The etch step (*Si)2(*SiH)SiF + HF(g) → (*Si)(*SiH)SiF2 + *SiH (HF breaking the Si-Si back bond; biaxially strained by -2%) on Si(100)(2×1) with two H atoms per dimer (one on each Si) (1.14 nm² cell) was studied in r2SCAN+rVV10, where its length of the new Si-F bond in the product equals 1.60 Å and its length of the new Si-H bond in the product equals 1.49 Å.

The initial uptake of trichloro(cyclopentadienyl)hafnium after the inhibitor aniline (100 Pa; a layer with a one-molecule gap in each cell wherever it stays) on clean (110) surface of tungsten in comparison with amorphous SiO2 bearing 4.1 OH per square nanometer (precursor at 10 Pa) was studied in transition-state theory on rev-vdW-DF2//r2SCAN+rVV10 (no better than guessing on published processes) (remark: this method missed its lab check on sticking probabilities; first steps on ideal surfaces, not a film's selectivity; one patch of a glass that a learned potential made; the slab has a lower form; this approach missed its lab check on selectivity; uptake on SiO2 may be too low; uptake on W(110) may be too high), where its log10 of the uptake rate on W(110) over that on SiO2 (150 °C) equals 2.3, its log10 of the uptake rate on W(110) over that on SiO2 (250 °C) equals 3.1 and its log10 of the uptake rate on W(110) over that on SiO2 (350 °C) equals 3.5.

Within HSE06, a Ti dopant on a Si site in disilicon dinitride oxide (#36) (charge -1, spin 1/2, about C1 symmetry, nucleus: Si with 1 O at 1.64 Å and 3 N at 1.67 to 1.74 Å, 3.09 Å from the atom with the most spin) (remark: the isotropic part lacks core polarization) is found to have an isotropic ²⁹Si hyperfine coupling a of -33.3 MHz and an axial ²⁹Si hyperfine coupling b (A∥ = a + 2b) of -1.68 MHz.

Within r2SCAN, InGaZnO4:Zr (R3m) at a doping concentration of 7.7×10²⁰ cm⁻³ (6.25% of Ga replaced) (crystal with Ga and Zn in separate layers, periodic array of neutral dopants, at the undoped r2SCAN lattice) (remark: not checked against measurements) is found to have a mean linear lattice strain if the cell were freed of 0.354 %, a lattice strain along c if the cell were freed of 0.345 %, a lattice strain perpendicular to c if the cell were freed of 0.358 %, a linear lattice strain per dopant density of 4.61 Å³ and a calculated change in the band gap from the dopants' lattice strain alone of -0.041 eV.

Within transition-state theory on r2SCAN+rVV10, the reaction Ru(tmm)(CO)3 → C7H5O3Ru* + H* (by C-H scission; Ru(tmm)(CO)3 = tricarbonyl(trimethylenemethane)ruthenium) at a full inhibitor layer of trimethylamine (bound by NMe3 → C3H8N* + ½ H2; 3.2 per nm²), less one molecule per cell, on Ru (0001), bare (1.57 nm² cell, gas at 10 Pa) (remark: not checked against measurements; from a constrained structure, not a true saddle; other bonds change too; the rate leaves out the wait in a deeper state, so may be far too fast; the top may be a constrained point on the way into the layer; with estimated vibrations) is found to have a log10 of the net rate per site in s⁻¹, ignoring competing reactions (150 °C) of 3.9, a log10 of the net rate per site in s⁻¹, ignoring competing reactions (250 °C) of 3.1 and a log10 of the net rate per site in s⁻¹, ignoring competing reactions (350 °C) of 2.6.

W at the Σ5 (210)[001] symmetric tilt grain boundary in fcc Rh (substituting for Rh, 6.19 solute atoms per nm²) was studied in r2SCAN, where its shortest W-Rh distance equals 2.57 Å, its Bader charge of the W solute equals 1.15 e and its expansion normal to the boundary, relative to the clean one equals 0.05 Å.

Within ωB97M-V//ωB97X-D3(BJ), the gas-phase dissociative electron attachment e⁻ + SiMe3(NEtMe) → SiMe2(NEtMe) + CH3⁻ (remark: not checked against measurements) is found to have a thermochemical threshold energy at 0 K of 3.89 eV.

The removal of one surface atom as GeBr4(g) on bare buckled-dimer Ge(100), p(2×2) cell, following bromine adsorption to 9.4 × 10¹⁴ cm⁻² (1.28 nm² cell) was studied in RPBE//r2SCAN+rVV10 (remark: not checked against measurements; a rebuilt layer, which a real surface needn't reach; an upper bound), where its removal energy (at the easiest site found, with any ligands taken from the surface) equals -1.27 eV.

Within r2SCAN+rVV10, low-density a-SiO2 (over 5 cells of 108 atoms) (remark: the glass is a bond-switching model) is found to have a density of 1.95 g/cm³.

the gas-phase conversion of Al(CH3)3 to Al(CH3)2Cl via protonolysis by HCl with release of CH4 was studied in ωB97X-D3(BJ), where its Al-Cl distance (new bond in the first product) equals 2.11 Å, its Al-Cl Mayer bond order (new bond in the first product) equals 1.14, its Hirshfeld charge on the Al in the first product equals 0.58 e, its H-C distance (new bond in the second product) equals 1.10 Å and its H-C Mayer bond order (new bond in the second product) equals 1.00.

The reaction O-H* + Hf(OtBu)4 → O-Hf(OtBu)3* + tBuOH (Hf(OtBu)4 = tetrakis(tert-butoxo)hafnium) at a full inhibitor layer of butylphosphonic acid (bound by BuPO3H2 + OH* → PC4H10O3* + H2O; 3.3 per nm²) on amorphous HfO2 with 6.7 OH per nm² (1.19 nm² cell, gas at 10 Pa) was studied in transition-state theory on r2SCAN+rVV10 (remark: not checked against measurements; crowded by its periodic images; from a constrained structure, not a true saddle; one patch of a glass that a learned potential made; other bonds change too; the final products' energy is unknown; with estimated vibrations), where its log10 of the net rate per site in s⁻¹, ignoring competing reactions (150 °C) equals -78.2, its log10 of the net rate per site in s⁻¹, ignoring competing reactions (250 °C) equals -64.9 and its log10 of the net rate per site in s⁻¹, ignoring competing reactions (350 °C) equals -55.8.

Within PBEsol on HSE06 geometries, a Cl dopant on an O site in m-zirconia (charge 0, spin 1/2, on the O site with 3 Zr at a mean 2.09 Å, about C1 symmetry, nucleus: O with 4 Zr at 2.15 to 2.28 Å, 3.77 Å from the atom with the most spin) is found to have an isotropic ¹⁷O hyperfine coupling a of 0.09 MHz, an axial ¹⁷O hyperfine coupling b (A∥ = a + 2b) of -2.48 MHz, a quadrupole coupling eQVzz/h of ¹⁷O of -0.40 MHz and a net spin on the atom (in its Voronoi cell) of 0.024 electrons.

Within r2SCAN on HSE06 geometries, an O dopant on a C site adjacent to the C vacancy in 4H-silicon carbide (4H polytype, charge -1, spin 1/2, on the hexagonal site of C and the quasi-cubic site of C, about Cs symmetry, nucleus: Si with 2 C at 2.19 to 2.20 Å and 3 Si at 2.30 to 2.42 Å, with the most spin) is found to have a net spin on the atom (in its Voronoi cell) of 0.165 electrons.

HI adsorbed on Si-terminated ZrSi2(021) (axes c < a < b) was studied in rev-vdW-DF2 (remark: this method missed its lab check on binding energies), where its harmonic free energy of adsorption at 10 Pa (200 °C) equals 0.59 eV, its harmonic free energy of adsorption at 10 Pa (300 °C) equals 0.81 eV and its harmonic free energy of adsorption at 10 Pa (400 °C) equals 1.03 eV.

Within harmonic transition-state theory on optB88-vdW//rev-vdW-DF2, the reaction MoCl5* + H* → MoCl4* + HCl* on Si-terminated tetragonal MoSi2(112) (remark: the same calculation in rev-vdW-DF2 missed its lab check on barriers; only an estimate, as no saddle converged) is found to have a log10 of the forward rate constant in s⁻¹ (200 °C, per site at unit coverages) of -5.5, a log10 of the forward rate constant in s⁻¹ (300 °C, per site at unit coverages) of -2.0, a log10 of the forward rate constant in s⁻¹ (400 °C, per site at unit coverages) of 0.4 and a log10 of the backward rate constant in s⁻¹ (300 °C, per site at unit coverages) of 6.1.

Within r2SCAN+SOC + Boltzmann transport with a constant mean free path, La2NiGa10 (#139) (r2SCAN structure) (remark: the same calculation in r2SCAN missed its lab check; so anisotropic that a polycrystal's value can lie far from the mean) is found to have an apparent carrier density from the size of the mean Hall coefficient at 295 K of 0.600 ×10²² cm⁻³ and a Hall mobility at 295 K per nm of mean free path of 3.56 cm²/(V s).

The reaction Al-N + H2O → Al-OH + H-N of one molecule with one Al-N bond in amorphous AlN (at one 1.83 Å bond picked as typical, with the attacked Al bonded to 4 N, and the leaving N to 4 Al at angles of 104°, 108° and 114° to the bond) was studied in r2SCAN+rVV10 (remark: a learned potential made the glass; other bonds change too; the molecule falls apart with no barrier; the attacked bond doesn't fully break), where its zero-point correction to the reaction energy (from the free gas and the empty glass) equals 0.15 eV.

Within HSE06, H interstitial in 3:1:2 (In:Ga:Zn) amorphous In-Ga-Zn oxide (mean over 6 sites with 3 In around the hydroxyl's O, Fermi level at the conduction band minimum, against ½H2) (remark: a learned potential made the glass; not checked against measurements) is found to have a formation energy (charge +1) of -0.99 eV.

NaCu4Sb2 (#166) (r2SCAN structure) was studied in HSE06 + Boltzmann transport with a constant mean free path (remark: the same calculation in r2SCAN missed its lab check; the mean Hall coefficient's sign depends on the scattering that is assumed; so anisotropic that a polycrystal's value can lie far from the mean; numerically unsure, as it hardly conducts in one direction), where its apparent carrier density from the size of the mean Hall coefficient at 295 K equals 0.492 ×10²² cm⁻³.

A Ta atom (bonded to 4 N) of gaseous (tert-butylimido)tris(ethylmethylamido)tantalum (Ta(NtBu)(NEtMe)3) (isolated molecule) was studied in RPBE ΔSCF on r2SCAN+rVV10 geometries (remark: its lab check passed, but lacked some of these elements; its calibration, in a metal, may not carry over; less sure for a transition metal in a compound), where its core-level Ta 4f7/2 binding energy (from the vacuum level, calibrated to one measured line) equals 28.59 eV.

A surface Ir atom (bonded to 9 Ir, and to C of the adsorbate; 0.1 Å above the adsorbate-free surface's top heavy atom; one of 2 alike) beside intact adsorbed CF2 on bare (111)-oriented iridium surface (coverage 0.98 per nm²) was studied in RPBE ΔSCF on r2SCAN+rVV10 geometries (remark: its lab check passed, but had no case like this), where its core-level Ir 4f7/2 binding energy (from the Fermi level, calibrated to one measured line) equals 60.50 eV and its core-level Ir 4f7/2 binding-energy shift (relative to the substrate's own line) equals -0.30 eV.

the dissociation of SnOF2 into SnF2 and O in the gas phase was studied in r2SCAN-D4//ωB97X-D3(BJ) (remark: not checked against measurements), where its bond dissociation energy at 0 K equals 2.09 eV.

Within PBEsol, wurtzite GaN with Zn on 4.17% of the cation sites and O on 4.17% of the anion sites (stress-free, one quasi-random Ga46Zn2N46O2 cell, single domain) (remark: the same calculation in r2SCAN+rVV10 missed its lab check) is found to have a piezoelectric constant d33 of 2.8 pm/V, a piezoelectric constant d31 of -1.5 pm/V, a piezoelectric constant d15 of -3.3 pm/V and a piezoelectric constant d33,f of a clamped film (along c) of 2.06 pm/V.

Within PW6B95-D3(BJ)//ωB97X-D3(BJ), the gas-phase oxidative addition Rh(acac) + H2 → RhH2(acac) (acac: acetylacetonate) (remark: the same calculation in ωB97M-V missed its lab check on transition metals' reaction enthalpies; a ground state's spin is unsure; a species has a lower, rearranged form) is found to have a reaction enthalpy at 298 K of -65.9 kJ/mol.